Calculated properties

[r2SCAN+rVV10] KTiF4 (P4/mmm): highest magnetic moment on any atom = 0.68 μ_B, μ0M = 0.00 T, magnetic energy difference ΔE = E_other − EFM (lowest-energy other order) = -42 meV per magnetic atom
[r²SCAN] tetragonal FeNiRbF₇ (P4mm, no. 99): calculated density = 3.81 g/cm³, formation energy with respect to competing phases = 60 meV/atom, cohesion energy = 4.07 eV atom⁻¹
[r2SCAN+U] Lu3CrO6 (R-3): formation energy from the elements = -3.56 eV atom⁻¹
[r²SCAN] cubic Mn₁₂MgLu₁₀C₁₈ (I4̄3m, no. 217): net spin moment = 0.00 Bohr magnetons per atom